Simulation summary

bare AlN(10-10), N atom (in H3N2; bonded to H and N, and to Al of the surface) of the adsorbed product of the step N2H4 → NHNH2* + H* (N2H4 dissociates at a bond to H), coverage 1.08 per nm²
functional: r2SCAN+rVV10
remark: the product may have lower forms
N-H bond distance: 1.01 Å
N–N bond length: 1.47 Å
nitrogen–aluminum bond distance to the surface: 1.89 Å
Δz above the uppermost heavy atom of the adsorbate-free surface: 1.8 Å